formula; space group; case; method; remark; ⁹¹Zr principal hyperfine coupling constant of smallest magnitude [MHz]; ⁹¹Zr principal hyperfine coupling constant of intermediate magnitude [MHz]; ⁹¹Zr hyperfine interaction tensor eigenvalue of greatest magnitude [MHz]
monoclinic zirconium oxide; No. 14; Ge-for-Zr substitution neighboring a Ga-for-Zr substitution (Ge_Zr–Ga_Zr), charge 0, spin 1/2, about C1 symmetry, nucleus: Zr with 7 O at 2.04 to 2.37 Å, 4.83 Å from the atom with the most spin; HSE; "a lower, rearranged state exists; the isotropic part is numerically unsure by about 3 MHz; the isotropic part lacks core polarization"; -0.89; -0.97; -1.52